First-principles data

LAK on r2SCAN geometries predicts that an O atom (bonded to 3 Ga; 3.37 Å from the defect) at an O vacancy holding one H (charge -1; as H on metal; the missing O was bonded to 3 Ga; nearest metals Ga at 1.7 Å, Ga at 1.7 Å, Ga at 2.0 Å, Ga at 3.3 Å and Ga at 3.3 Å) in amorphous Ga2O3 (remark: such values missed their lab check; a learned potential made the glass; metals trap two of the electrons) has an oxygen-17 quadrupolar coupling C_Q of 5.79 MHz.